Computed values

## Cu [#225], substitutional Si (Si$_{Cu}$)
RPBE results
remark: the same calculation in PBEsol missed its lab check
V$_{rel}$: 0.3 Å^3
formation energy sensitivity to equibiaxial tensile strain in the (111) plane, ∂E$_{form}$/∂ε: -3 meV/%
slope of defect formation energy vs. axial tensile strain, uniaxial stress in the [100] direction: 0 meV/%

## substitutional nitrogen impurity (N_O) in an amorphous oxide of In and Ga in the atomic ratio 1:2, at an O site originally bonded to Ga at 1.85 Å, In at 2.12 Å, In at 2.19 Å, Ga at 2.21 Å, Fermi level at the conduction band minimum, against ½N2 and ½O2
DD-PBE0 results
remark: a learned potential made the glass; not checked against measurements, and a related check on crystals missed; a single hole may be bound too weakly; one site in one model; a lower form of another sort isn't counted
E$_{form}$, charge state 0: 5.75 eV

## O vacancy near the interface of orthorhombic Hf$_{0.5}$Zr$_{0.5}$O$_{2}$(100) on amorphous SiO$_{2}$, 0.3 Å into the orthorhombic Hf0.5Zr0.5O2 from interface 1, total charge 0, reaction: the O vacancy + H2 → 2 H on its cations
r2SCAN + harmonic transition-state theory results
remark: one path at one site in one model; the bonds that change differ from those named; the reactants have a lower arrangement; only H's modes are counted; no tunnelling; not checked against measurements
factor by which the forward reaction is faster with hydrogen than with deuterium at 125 °C: 2.3
factor by which the forward reaction is faster with hydrogen than with deuterium at 400 °C: 2.1

## gas-phase conversion of ScBr$_{3}$ to Sc(SiH$_{3}$)Br$_{2}$ via silylation by Si$_{2}$H$_{6}$ with release of SiH$_{3}$Br
ωB97X-D3(BJ) results
interatomic distance R(Sc-Si) of the newly created bond in the first product: 2.67 Å
first-product Mayer bond order for the newly created Sc–Si bond: 0.94
partial atomic charge (Hirshfeld) on Sc in product 1: 0.58 e
r(Si–Br) for the bond formed in the second product: 2.21 Å
Mayer's bond order for the new silicon-bromine bond in the second-listed product: 1.13
Hirshfeld atomic charge of Si in the second reaction product: 0.31 e

## freestanding GeO$_{2}$ thin film with (001) surfaces and 3 cation layers derived from the orthorhombic α-PbO$_{2}$-type structure (Pbcn), indexed on a 4.3 × 5.3 × 4.8 Å cell, bare
HSE06 on r2SCAN+rVV10 geometries results
remark: not checked against measurements; it may have no barrier to the lower form; only metastable; the k-mesh can miss a band edge
E$_{vac}$ − E$_{VBM}$ averaged over both surfaces: 8.69 eV
χ (mean of both faces): 4.83 eV
theoretical band gap (counting any surface states): 3.86 eV

## amorphous In-Ga-Zn oxide (In:Ga:Zn = 1:3:2), O atom (bonded to 2 Ga and 2 Zn; 2.23 Å from the defect) at an O vacancy holding one H (charge -1; as H on metal; the missing O was bonded to 1 Ga and 3 Zn; nearest metals Ga at 1.6 Å, Zn at 1.6 Å, Ga at 2.0 Å, Ga at 3.2 Å and Ga at 3.3 Å)
LAK on r2SCAN geometries results
remark: such values missed their lab check; a learned potential made the glass; it may ionize in a larger cell; metals trap two of the electrons, and in HSE06 such forms are almost never as stable as charge +1
¹⁷O quadrupole coupling constant (C_Q): 3.48 MHz

## gas-phase reaction BiEt3 → BiEt2 + Et
ωB97M(2)//PBE0-D3(BJ) results
remark: not checked against measurements
BDE at 298 K: 205.8 kJ/mol

## the gas-phase reaction NbF4(hmds) → NbF4 + hmds, hmds: bis(trimethylsilyl)amido
a collision-limit estimate on CCSD(T)//PBE0-D3(BJ) results
remark: not checked against measurements
log10 of the upper-bound first-order rate constant (s⁻¹) in the high-pressure limit at 200 °C: -21.7
log10 of the upper-bound first-order rate constant (s⁻¹) in the high-pressure limit at 300 °C: -14.2
log10 of the upper-bound first-order rate constant (s⁻¹) in the high-pressure limit at 400 °C: -8.9

## gaseous ScCp2, name: bis(cyclopentadienyl)scandium
B2GP-PLYP-D3(BJ)//ωB97X-D3(BJ) results
remark: not checked against measurements
vertical ionization energy: 5.09 eV
adiabatic ionization energy (AIE): 5.04 eV

## Ru (0001), bare, reaction Ru(EtCp)2 → C14H17Ru* + H* (by C-H scission; Ru(EtCp)2 = bis(ethylcyclopentadienyl)ruthenium) at a full inhibitor layer of (dimethylamino)trimethylsilane (bound by SiMe3(NMe2) → SiC5H14N* + ½ H2; 1.9 per nm²), 1.57 nm² cell, gas at 10 Pa
transition-state theory on optB88-vdW//r2SCAN+rVV10 results
remark: not checked against measurements; from a constrained structure, not a true saddle; the inhibitors move aside, over an unknown barrier; the top may be a constrained point on the way into the layer; with estimated vibrations
Arrhenius parameter E$_{a}$ for the rate constant from the adsorbed state at 250 °C: 0.41 eV
log10 k$_{fwd}$ (k$_{fwd}$ in s⁻¹, adsorbed reactant) at 250 °C: 8.1
common logarithm of the rate coefficient for the reverse process (per second) at 250 °C: 8.8
log10 of the reaction probability per surface collision at 250 °C: -3.8

## initially bare Si(100), with buckled dimers (p(2×2)), then modified (added HF: 0.8 per nm²), recoil ejection of SiF from the surface, kick along the outward normal to the group SiF as a whole, which has 3 Si-Si bonds to the surface and whose Si lies 1.49 Å below the highest atom, 1.18 nm² cell at 0 K, one trajectory after a recoil of 8.317 eV
r2SCAN molecular dynamics results
potential energy change at 103.3 fs: 6.36 eV
potential energy change at 130.3 fs: 6.57 eV
potential energy change at 161.8 fs: 6.74 eV

## free-standing rutile (P42/mnm) TiO$_{2}$(001) slab with 16 cation layers, bare
r2SCAN+rVV10 results
remark: this method missed its lab check
expansion (+) or contraction (−) of the 7–8 cation layer spacing relative to bulk (numbering starts at the outermost layer, both faces averaged): -14.6 %
expansion (+) or contraction (−) of the 8–9 cation layer spacing relative to bulk (numbering starts at the outermost layer, both faces averaged): 14.9 %

## WF$_{6}$ on the clean bixbyite In$_{2}$O$_{3}$(111) surface, coverage 0.56 per nm², intact
RPBE-D3//r2SCAN+rVV10 results
remark: not checked against measurements; at best metastable, as a reacted form is lower in r2SCAN+rVV10
ΔE$_{ads}$ (negative means binding): -0.97 eV

## NbN [#187], vacancy-mediated migration of Al, on Nb's site, paired with a vacancy of Nb, rich limits set by the pure elements or spontaneous vacancies, ignoring other compounds
optB86b-vdW on r2SCAN geometries results
remark: the same calculation in r2SCAN missed its lab check; diffusion in real samples may be far faster
diffusion activation energy at the equilibrium vacancy concentration under Nb-rich conditions: 5.98 eV
diffusion activation energy at the equilibrium vacancy concentration under N-rich conditions: 3.31 eV

## CHCHC on Si-terminated TaSi$_{2}$(10-12)
r2SCAN+rVV10//rev-vdW-DF2 results
remark: the same calculation in rev-vdW-DF2 missed its lab check; the surface itself rearranges
energy of formation from CH$_{4}$(g) and H$_{2}$(g): 2.97 eV

## B:HfO$_{2}$ in the antipolar Pbca phase, 6.25 cation% B, with compensating V_O on 1.56% of O sites, stress-free, one quasi-random Hf30B2O63 cell
r²SCAN results
remark: not checked against measurements
ΔE vs. Pca2_1: 0.1 meV per formula unit

## rock salt Al0.83Sc0.17N with Lu on 8.33% of the cation sites, stress-free, one quasi-random Al36Sc8Lu4N48 cell
r2SCAN+rVV10 results
effective coordination of Al atoms: 5.8
mean Al bond length: 2.063 Å
effective coordination of Sc atoms: 5.9
mean Sc bond length: 2.158 Å
effective coordination of Lu atoms: 5.9
mean Lu bond length: 2.213 Å

## TiSi$_{2}$(131) surface step SiCl$_{2}$F$_{2}$(ad) → SiCl$_{2}$F(ad) + F(ad) (Strukturbericht C54, Si/Ti-terminated, cell edges a < b < c)
optB88-vdW//rev-vdW-DF2 results
remark: the same calculation in rev-vdW-DF2 missed its lab check; DFT didn't follow the whole path
E$_{TS}$ − E$_{IS}$, with the adsorbed reactant as initial state: 0.30 eV
transition-state energy referenced to the vapour-phase reactant: -0.47 eV

## adsorbed BF$_{3}$ on Mo(321)
RPBE//rev-vdW-DF2 results
remark: the same calculation in rev-vdW-DF2 missed its lab check
binding energy to the surface (negative if bound): -0.16 eV
formation energy referenced to gas-phase HF, BH$_{3}$ and H$_{2}$: -3.95 eV

## 2H-MoS$_{2}$, Fe substituting for Mo (Fe$_{Mo}$), with the pure elements as reservoirs
HSE results
remark: a hybrid suits this metal reservoir poorly; not checked against measurements
formation energy ΔE$_{f}$ with the Fermi level at the center of the bandgap: 3.71 eV
defect charge state q (E$_{F}$ at midgap): 0.00 e
E$_{f}$(q = 0, E$_{F}$ = E$_{VBM}$): 3.71 eV
E$_{f}$(q = -1, E$_{F}$ = E$_{VBM}$): 4.45 eV
E$_{f}$(q = -2, E$_{F}$ = E$_{VBM}$): 5.31 eV

## the fifth transition state in the aqueous cleavage of the Si-O bond of Si(NH2)2(OH)-OSiH3 (a cluster model of silicon oxynitride) by H3PO4, 3 further explicit waters, etchant at 1 mol/L, associative path; at this point: Si-O breaks
ωB97M-V/SMD//B3LYP-D4 results
Wiberg bond index (WBI) for the Si-O bond to the departing group: 0.09
IAO net charge q(Si) of the central atom: 1.82 e
IAO charge q(O) of the leaving atom: -0.90 e

## NO/ZrSi$_{2}$(021) adlayer (Si-terminated substrate, axes c < a < b), 0.92 nm² cell
harmonic free energies on rev-vdW-DF2 results
remark: not checked against measurements; rough, and ignores reactions; a lower bound, as no denser layer was counted
θ$_{eq}$(200 °C, 10 Pa NO): 10.9 per nm²
θ$_{eq}$(300 °C, 10 Pa NO): 9.8 per nm²
θ$_{eq}$(400 °C, 10 Pa NO): 8.7 per nm²

## BSG (Si$_{30}$B$_{8}$O$_{72}$, B:Si = 4:15), reaction Si-O + HF → Si-F + H-O of one molecule with one Si-O bond, at one 1.63 Å bond picked for a low transition state, with the attacked Si bonded to 4 O, and the leaving O to 2 Si at an angle of 133° to the bond
rev-vdW-DF2 on r2SCAN+rVV10 geometries results
remark: the same calculation in r2SCAN+rVV10 missed its lab check on reaction energies; the glass is a bond-switching model
ΔE$_{rxn}$ (vs. free molecule + empty glass, negative = favourable): 0.03 eV

## Al2Me6 adsorbed on hydroxylated α-Al2O3(0001), with 15.3 bridging OH per nm², coverage 0.73 per nm², intact
rev-vdW-DF2//r2SCAN+rVV10 results
remark: not checked against measurements; partly dissociated, with a bond stretched by over 18%
ΔE$_{ads}$ (negative means binding): -1.23 eV